First-principles data

Formula  Space group  System  Theory  Result
Zr₄PtZn  Cmmm  -  TM  electronic density of states near the Fermi level (within about 0.2 eV) 0.735 states/eV per atom
HfV₅W₂  I4/mmm  -  HISS  electronic density of states near the Fermi level (within about 0.2 eV) 0.988 states/eV per atom
SrMg₂PtGa  I4mm  -  HSE06  electronic density of states near the Fermi level (within about 0.2 eV) 0.466 states/eV per atom
SnSi₆C  P3m1  under an applied pressure of 5 GPa  PBEsol  electronic density of states near the Fermi level (within about 0.2 eV) 0.195 states/eV per atom
NbPtAl₂  P4/mmm  -0.75% axial strain in the [001] direction  r2SCAN  electronic density of states near the Fermi level (within about 0.2 eV) 0.457 states/eV per atom; Fermi-surface average of vF 4.557 10⁵ m/s; strain energy per atom -0.026 meV atom⁻¹; stress along the uniaxial loading direction (positive for tension) -0.064 GPa
ZrPtCoZn  I-4m2  -  HSE06  electronic density of states near the Fermi level (within about 0.2 eV) 0.284 states/eV per atom; spin polarization P close to the Fermi level 87.39 %; G_Hill 54.63 GPa; Hill Young's modulus EH 146.4 GPa; maximum local spin moment 1.718 Bohr magnetons; Voigt-Reuss-Hill Poisson ratio ν_VRH 0.340
ZrAl2  P6/mmm  -  WC  electronic density of states near the Fermi level (within about 0.2 eV) 0.399 states/eV per atom; Fermi-surface average of vF 6.199 10⁵ m/s
AlB₃As₄  R3m  under an applied pressure of 8 GPa  LDA  electronic density of states near the Fermi level (within about 0.2 eV) 0.113 states/eV per atom